DFT results

PBEsol gives intermetallic La5Pd2Al (Fmmm) an electronic DOS in a window of about ±0.4 eV centered on the Fermi energy of 1.181 states/eV per atom.

r²SCAN-L predicts that Rh_Ti in zirconium titanium selenide ZrTiSe4 (P2/m) (x_Rh = 25%) has an electronic DOS in a window of about ±0.4 eV centered on the Fermi energy of 0.275 states/eV per atom.

PBEsol predicts that V_Ti× in intermetallic MgTiGa2 (P4/mmm) (periodic cell with 32 atoms) has an electronic DOS in a window of about ±0.4 eV centered on the Fermi energy of 0.424 states/eV per atom.

HSE06 predicts that intermetallic Ca2Ag3AlSn4 (P-4m2) has an electronic DOS in a window of about ±0.4 eV centered on the Fermi energy of 0.179 states/eV per atom.

TASK gives Cu_i× in TiPt4Se8Te2 (P3m1) (periodic cell with 45 atoms) an electronic DOS in a window of about ±0.4 eV centered on the Fermi energy of 0.279 states/eV per atom, a spin polarization near E_F of 32.94 %, a net μ_spin per cell of 1.181 Bohr magnetons and a largest single-site spin moment (m_max) of 0.552 Bohr magnetons.

HSE06 predicts that V_N× in chromium nitride Cr3N2 (R-3c) (periodic cell with 40 atoms) (remark: doubtful: the average over energy may be far from the value at the Fermi level itself, and can even change the other way) has an electronic DOS in a window of about ±0.4 eV centered on the Fermi energy of 0.626 states/eV per atom.

r²SCAN+SOC predicts that Ta_Zr in HfZrSbAs (P6_3mc) (sublattice concentration 1/8) has an electronic DOS in a window of about ±0.4 eV centered on the Fermi energy of 0.286 states/eV per atom.

PBEsol gives TaWNi12Ga2 (I4/mmm) an electronic DOS in a window of about ±0.4 eV centered on the Fermi energy of 0.549 states/eV per atom and a ΔH_mix relative to WNi6Ga (P4/mmm) and TaNi6Ga (P4/mmm) of -3.146 meV atom⁻¹.